DFT results

According to r2SCAN meta-GGA, Pb2Ni2HfSc (P-4m2) has a crystallographic density Dx of 10.56 g/cm^3, a decomposition energy (negative if stable) of 15 meV per atom, a cohesive energy of 4.65 eV/atom and a N(EF) of 0.64 per eV per atom.